Simulation summary

ScTeSe (C2/m) was studied in r2SCAN, where its magnetization M equals 0.00 μB per atom. Within r2SCAN+rVV10, without spin-orbit coupling, over all directions, Ba3Sn2O5S2 (I213) is found to have an electron effective mass of 0.41 m_e.